DFT results

MgVF₅ [C2/c]
functional: r2SCAN+U
remark: elastically unstable
C44: -34.3 GPa
C66: 7.1 GPa

RbAuH₄ [C2/c], gold-197 Mössbauer spectra
functional: DFT (r2SCAN)
quadrupole splitting (QS) at the Au site: 10.23 mm/s
Vzz at the Au nucleus: 96.5 ×10²¹ V/m²
asymmetry parameter of the electric field gradient at Au: 0.01

PbI₂/ZrS₂ van der Waals heterostructure
functional: HSE06 with a spin-orbit shift
calculated energy gap of ZrS₂: 1.981 eV
calculated energy gap of PbI₂: 2.450 eV

AuSc₆S₄ [Cmcm]
functional: DFT (r2SCAN)
Vzz at the Au nucleus: -19.0 ×10²¹ V/m²
asymmetry parameter of the electric field gradient at Au: 0.97
unsigned quadrupole coupling constant (QCC) of Au: 252 MHz
position of the highest-frequency peak in the gold NQR spectrum: 144 MHz